Computed values

Q: What does HSE06 hybrid DFT give for a Ca atom occupying an In lattice site in bixbyite In2O3 [No. 206] (charge 0, spin 1/2, on the In site with 6 O at a mean 2.18 Å, about C1 symmetry, nucleus: In with 6 O at 2.13 to 2.29 Å, 4.83 Å from the atom with the most spin) (remark: a lower, rearranged state exists; the isotropic part lacks core polarization)?
A: The smallest-magnitude principal value of the ¹¹⁵In hyperfine tensor is -44.2 MHz, the intermediate-magnitude principal value of the ¹¹⁵In hyperfine tensor is -47.8 MHz and the principal ¹¹⁵In hyperfine coupling constant of largest magnitude is -48.0 MHz.